BeHgMnSe3 [Imm2, No. 44]; PET-OMat-S (machine-learned potential) (remark: not the ground state; without LO-TO splitting); ω_max(Γ): 463 cm^-1
LaPt3Cu2 [P6/mmm]; PBEsol (remark: doubtful); phonon-limited basal-plane resistivity at 300 K: 30.99 μΩ·cm; electron-phonon coupling strength λ: 0.387; electronic MFP λe (T = 300 K): 6.827 nm
Ta3Mo5 [P-4m2, No. 115]; PBEsol; ΔHf: -0.11 eV per atom
Cd2HgSTe2 [I-4m2, No. 119]; LDA (remark: doubtful: the gap is so narrow that the bands may be crossed or inverted); theoretical min. direct gap: 0.048 eV
MgScNO [P4/mmm, No. 123]; TM; theoretical min. direct gap: 0.955 eV
MgYInCu [F-43m]; PET-OMat-S (machine-learned potential); shear modulus (VRH average): 24.41 GPa; VRH Young's modulus: 64.70 GPa; elastic stiffness c11: 81.36 GPa; elastic stiffness c12: 51.83 GPa; elastic stiffness c44: 34.19 GPa; Poisson's ratio (Hill): 0.325
Mg3ZnSe4 [Amm2, No. 38], +1% biaxial strain in the (010) plane; optPBE-vdW; theoretical bandgap energy: 1.91 eV
NbNiSi2 [P4/nmm]; PET-OMat-S (machine-learned potential); volume per atom: 13.9 A^3/atom
Mn2FeZn [P4/mmm, No. 123]; PBEsol; elastic stiffness c12: 148.6 GPa; elastic stiffness c13: 137.7 GPa; elastic stiffness c33: 211.2 GPa; elastic stiffness c44: 143.3 GPa; maximum local spin moment: 2.346 μB; Poisson's ratio (Hill): 0.274
Mo2AsP [Pmc2_1, No. 26]; r²SCAN+SOC; ΔHf: -0.42 eV per atom
Mg2HfGe3O10 [Cm]; MACE-MPA-0 (machine-learned potential); volume per atom: 11.7 A^3/atom
LaAl2SiSn [P3m1, No. 156]; PBEsol; volume per atom: 23.8 A^3/atom
Fr2CdTe2 [Ibam]; r2SCAN; conduction-band effective mass: 0.22 m_0
Ta3ZrW2 [P4/mmm, No. 123]; r²SCAN+SOC; volume per atom: 18.0 A^3/atom
Li6S2Se [I4/mmm], +0.75% biaxial strain in the (001) plane; PBEsol; lowest ω_opt(Γ) (< 0 if imaginary): 117.1 cm^-1; relative permittivity εr (electronic contribution, averaged over directions): 4.111; mean long-wavelength refractive index: 2.027; optical birefringence (extraordinary minus ordinary): -0.002
BaTaNbO6 [Cm]; PBEsol; conduction-band effective mass: 1.20 m_0